First-principles data

[DFT-LDA] GeSi2N4 (space group P21/m), (010) surface, 7.4 Å film: conduction band minimum below the vacuum level = 5.04 eV
[DFT (PBEsol)] B2 RuAl (space group Pm-3m), (110) surface, 17.0 Å film: surface energy = 2.57 J m⁻²
[SCAN] Au₃Cu(1 1 1) slab (space group Pm3̄m), 9.2 Å film: calculated band gap = 0.00 eV [measured: bulk Au3Cu (ordered L1_2, Pm-3m): band gap 0 eV (metallic, no gap)]
[DFT (PBEsol)] η2-AlCu (space group C2/m), Si_Al center (next to 6 Al and 6 Cu), 1 in 15: average DOS within approximately ±0.4 eV of the Fermi level = 0.208 states/eV per atom
[DFT-LDA] HfTiS₂Se₂ (space group P2/m), two-dimensional crystal, 2 layers: average DOS within approximately ±0.2 eV of the Fermi level = 0.136 states/eV per atom
[HSE06 hybrid DFT] ordered Sn₀.₂₅Si₀.₇₅ (space group P3m1), V_Si⁰ center (next to 4 Si), 36-atom cell (remark: doubtful): total spin magnetic moment of the cell = 0.000 μB
[DFT-LDA] BC8 silicon, Nᵢ⁰ center, 32-atom cell, from the pure elements (remark: doubtful: it includes the strain energy of another functional's geometry): energy of formation = -0.93 eV
[PBE+D3(BJ)] Bi2Sb2Se3Te2S (space group Pm): formation enthalpy = -0.30 eV atom⁻¹